tetragonal P42/nmc Hf0.5Zr0.5O2 with Sc and W substituting 6.25% and 3.12% of the cations, respectively, 0 GPa, Zr15Hf14Sc2WO64 quasirandom supercell, single configuration by r²SCAN+rVV10 => average bond length lav of W 1.837 Å